crystal  space group  system  theory  d<sub>min</sub>(C-Si) [Å]  d<sub>min</sub>(C-Pd) [Å]  distance from C to the nearest ideal Si lattice site [Å]
Pd<sub>2</sub>Si (palladium silicide)  P-62m  carbon interstitial defect, lowest-energy site, C coordinated by 2 Si and 3 Pd  DFT (r2SCAN)  1.89  2.18  1.75